Calculated properties

When a neutral vacancy on the nickel sublattice in cubic Tm₁₅Co₂₀Ni₁₃ in F4̄3m is calculated with DFT (r2SCAN) (remark: 4f moments left out), the change of the net moment by a vacancy is -0.32 μB.

When a neutral Ga vacancy in MgRh2Ga in Fm-3m is calculated with DFT (r2SCAN), the change of the net moment by a vacancy is 0.00 μB.

We ran r2SCAN+U on a neutral vacancy on the oxygen sublattice in tetragonal Mg₃₀CdFeO₃₂ in P4/mmm and found that its change of the net moment by a vacancy is 0.00 μB.

We ran r2SCAN+rVV10 on a neutral vacancy on the tellurium sublattice in trigonal ordered ZnTe₀.₈Se₀.₂ in P3m1 and found that its change of the net moment by a vacancy is 0.00 μB.

We ran DFT (r2SCAN) on a neutral vacancy on the oxygen sublattice in cubic Sn(TeO₃)₂ in Pa3̄ and found that its change of the net moment by a vacancy is 0.00 μB.

When a neutral vacancy on the chlorine sublattice in rhombohedral BeZr₆Cl₁₂ in R3̄ is calculated with r2SCAN+rVV10, the change of the net moment by a vacancy is 1 μB.

We ran DFT (r2SCAN) on a neutral Zr vacancy in BaSrZrNbO6 in R-3 and found that its change of the net moment by a vacancy is 0.00 μB.

When a neutral vacancy on the oxygen sublattice in trigonal LaBe₃CoAlO₇ in P31c is calculated with r2SCAN+U, the change of the net moment by a vacancy is 0.00 μB.

When a neutral vacancy on the sulfur sublattice in orthorhombic CsTaMoSe₂S₂ in Pmm2 is calculated with r2SCAN+rVV10, the change of the net moment by a vacancy is 0.00 μB.

When a neutral Sc vacancy in O3-NaScO2 in R-3m is calculated with DFT (r2SCAN), the change of the net moment by a vacancy is 3 μB.

When a neutral vacancy on the nickel sublattice in rhombohedral MgNi₂O₃ in R3m is calculated with r2SCAN+U, the change of the net moment by a vacancy is 0.00 μB.

When a neutral Ti vacancy in Mg18Ti6O23 in Pmmm is calculated with DFT (r2SCAN), the change of the net moment by a vacancy is 0.00 μB.

We ran DFT (r2SCAN) on a neutral Zr vacancy in Zr13Pd11Cu2Pb13 in P1 and found that its change of the net moment by a vacancy is 0.00 μB.

We ran DFT (r2SCAN) on a neutral vacancy on the oxygen sublattice in monoclinic Dy₂ScAlO₆ in P2₁/c (remark: 4f moments left out) and found that its change of the net moment by a vacancy is 0.00 μB.

We ran DFT (r2SCAN) on a neutral Mn vacancy in MnV2S3 in Immm and found that its change of the net moment by a vacancy is 5 μB.

When a neutral vacancy on the platinum sublattice in triclinic Ni₃Pt₂ in P1̄ is calculated with DFT (r2SCAN), the change of the net moment by a vacancy is -0.42 μB.

We ran DFT (r2SCAN) on a neutral vacancy on the oxygen sublattice in monoclinic Sr₂HfTiO₆ in P2₁/c and found that its change of the net moment by a vacancy is 0.00 μB.

We ran DFT (r2SCAN) on a neutral vacancy on the hafnium sublattice in rhombohedral Hf₃Pt₄ in R3̄ and found that its change of the net moment by a vacancy is 0.00 μB.

We ran DFT (r2SCAN) on a neutral vacancy on the carbon sublattice in monoclinic Hf₂VCrC₃ in Cm and found that its change of the net moment by a vacancy is 1.44 μB.

We ran DFT (r2SCAN) on a neutral vacancy on the manganese sublattice in tetragonal Mn₂Co₃Si₈ in P4/mmm and found that its change of the net moment by a vacancy is 0.00 μB.

When a neutral Sc vacancy in Sc3Hf6Co8 in P4/m is calculated with DFT (r2SCAN), the change of the net moment by a vacancy is -1.76 μB.

When a neutral O vacancy in SrCa3Hf4O12 in R3 is calculated with DFT (r2SCAN), the change of the net moment by a vacancy is 0.00 μB.

When a neutral Te vacancy in OsTeS in P213 is calculated with r2SCAN+rVV10, the change of the net moment by a vacancy is 0.00 μB.

We ran DFT (r2SCAN) on a neutral vacancy on the oxygen sublattice in cubic perovskite SrVO₃ and found that its change of the net moment by a vacancy is 2.03 μB.